{"formula": "H_i close to the Si(110)–SiO2 boundary", "case": "2.2 Å from interface 1 into the Si, q = +1: bonded to 2 Si, q = -1: bonded to 1 Si", "xc": "TASK", "remark": "one site in one model; a metastable level in HSE06; the same calculation in HSE06 missed its lab check", "energy of the 0/-1 charge transition level above the valence-band maximum of silicon [eV]": 0.51}